Simulation summary

formula, space group, system, theory, remark, result
MgHf4S8, C2/m, "neutral Mg-on-Hf antisite (site 1 of 2), 26-atom cell, from the pure elements", HSE06, doubtful: it includes the strain energy of another functional's geometry, ΔE_f 0.57 eV
monoclinic Sr2MoO5, #12, "W-for-Mo substitution (W_Mo), 1 in 4", r²SCAN, -, lattice constant a 12.56 Å; length of lattice vector b 6.331 Å; c 7.116 Å; average of the 4 shortest interatomic distances from the doping site 1.782 Å; ΔV_atom/V_atom 0.167 %
monoclinic Nb2TaMo6, #12, -, r²SCAN, -, average volume per atom 16.3 A^3/atom
rhombohedral Co2Cu2Al(10-11), #166, 6.6 Å film, HSEsol, doubtful, work function Φ 4.24 eV
NiZnAs, P4/nmm, "(001) surface, 16.6 Å film", LDA, -, work function Φ 4.80 eV
trigonal SrLaZn2Si2, #164, -, r²SCAN, -, lattice constant a 4.235 Å; c 8.954 Å; theoretical density 4.936 g/cc; mean nearest-neighbour distance 2.731 Å; minimum interatomic distance 2.445 Å
orthorhombic YNiGe, #62, "Ta-for-Y substitution (Ta_Y), 1 in 8", AM05, doubtful: it includes the strain energy of another functional's geometry, ΔE_sub 1.75 eV
tetragonal RbCaSb(100), #129, 13.3 Å film, HSE06, -, ionisation energy 3.82 eV